1. Ag2GeS3 in Cmc21, no. 36: GW (G0W0@r²SCAN) quasi-particle pole strength at the valence band top 0.75, Z factor at the conduction band edge 0.78
2. stannite-type Cu2ZnSiTe4: GW (G0W0@r²SCAN) quasi-particle pole strength at the valence band top 0.73, Z factor at the conduction band edge 0.76